DFT results

## LiNdBe<sub>2</sub>F<sub>8</sub> [P2<sub>1</sub>]
r²SCAN results
density: 3.64 g/cm³
energy above competing phases: 58 meV/atom

## MoS<sub>3</sub> [Cm]
r2SCAN+rVV10 results
density: 3.49 g/cm³
energy above competing phases: 31 meV/atom
cohesive energy: 4.52 eV/atom

## GaSbSe<sub>3</sub> [P2<sub>1</sub>/c], no spin
r2SCAN+rVV10 results
density: 5.19 g/cm³
cohesive energy: 3.17 eV/atom

## Co<sub>2</sub>SiO<sub>4</sub> [Fddd]
r²SCAN results
density: 4.84 g/cm³
energy above competing phases: 117 meV/atom
cohesive energy: 5.50 eV/atom
measured: Co2SiO4 (orthorhombic, Pnma): density 4.63 g/cm³ (298 K)

## SbTe<sub>2</sub>IO<sub>12</sub> [P-1]
r2SCAN+rVV10 results
density: 6.33 g/cm³
energy above competing phases: 20 meV/atom
cohesive energy: 3.60 eV/atom

## TiNb<sub>2</sub>O<sub>4</sub> [R-3m]
r2SCAN+U results
density: 5.23 g/cm³
energy above competing phases: 269 meV/atom
states at Fermi level: 0.16 per eV per atom

## NiSb<sub>3</sub>O<sub>6</sub> [Cmmm]
r2SCAN+U+rVV10 results
density: 6.98 g/cm³
energy above competing phases: 253 meV/atom
states at Fermi level: 0.11 per eV per atom

## CaMgRh2O5 [Pnnm]
r²SCAN results
density: 6.05 g/cm³
energy above competing phases: 31 meV/atom
cohesive energy: 5.13 eV/atom

## YFe<sub>2</sub>BeSi [I4mm]
r²SCAN results
density: 5.43 g/cm³
energy above competing phases: 124 meV/atom
cohesive energy: 4.69 eV/atom
states at Fermi level: 0.50 per eV per atom

## Li<sub>3</sub>Pd<sub>2</sub>Ga<sub>4</sub> [P-3m1]
r²SCAN results
density: 6.68 g/cm³
energy above competing phases: -1 meV/atom
cohesive energy: 3.24 eV/atom
states at Fermi level: 0.23 per eV per atom

## InSbO3 [Pnma]
r2SCAN+rVV10 results
density: 7.10 g/cm³
energy above competing phases: 107 meV/atom
cohesive energy: 4.37 eV/atom

## Fe<sub>3</sub>Sb<sub>2</sub> [C2/m]
r2SCAN+rVV10 results
density: 7.04 g/cm³
energy above competing phases: 36 meV/atom
cohesive energy: 4.04 eV/atom

## Sr3Ti2TcO9 [C2/c]
r2SCAN+U results
density: 5.49 g/cm³
energy above competing phases: 3 meV/atom

## VMnNi<sub>2</sub>Sb<sub>2</sub> [F-43m]
r²SCAN results
density: 7.62 g/cm³
energy above competing phases: 0 meV/atom
cohesive energy: 4.04 eV/atom
states at Fermi level: 0.43 per eV per atom

## NbBi<sub>2</sub>Sb [P1]
r2SCAN+rVV10 results
density: 9.20 g/cm³
energy above competing phases: 89 meV/atom
cohesive energy: 3.76 eV/atom
states at Fermi level: 0.38 per eV per atom

## V2MoO8 [P21/m]
r2SCAN+rVV10 results
density: 3.69 g/cm³
energy above competing phases: 36 meV/atom
cohesive energy: 5.84 eV/atom

## VCrMn4Co6B6 [Amm2]
r²SCAN results
density: 7.33 g/cm³
energy above competing phases: 33 meV/atom
cohesive energy: 5.18 eV/atom
states at Fermi level: 0.50 per eV per atom

## MgSn<sub>2</sub>Sb<sub>2</sub> [P-3m1]
r2SCAN+rVV10 results
density: 6.00 g/cm³
energy above competing phases: 22 meV/atom
cohesive energy: 3.02 eV/atom
states at Fermi level: 0.21 per eV per atom

## Ir<sub>4</sub>Si<sub>3</sub> [Pnma]
r²SCAN results
density: 14.50 g/cm³
energy above competing phases: 162 meV/atom
cohesive energy: 6.60 eV/atom
states at Fermi level: 0.20 per eV per atom

## CuNiRu2O6 [P-1]
r2SCAN+U results
density: 6.67 g/cm³
energy above competing phases: 169 meV/atom

## V<sub>2</sub>NF<sub>3</sub> [P4/mmm]
r2SCAN+U results
density: 4.33 g/cm³
energy above competing phases: 265 meV/atom

## Y<sub>4</sub>B<sub>3</sub> [I4/mmm]
r²SCAN results
density: 4.31 g/cm³
energy above competing phases: 112 meV/atom
cohesive energy: 5.30 eV/atom
states at Fermi level: 0.67 per eV per atom

## MgZnBeO<sub>3</sub> [Cmc2<sub>1</sub>]
r²SCAN results
density: 4.67 g/cm³
energy above competing phases: 62 meV/atom
cohesive energy: 5.05 eV/atom

## Fe<sub>2</sub>MoO<sub>6</sub> [P6<sub>3</sub>/mmc]
r2SCAN+U results
density: 4.07 g/cm³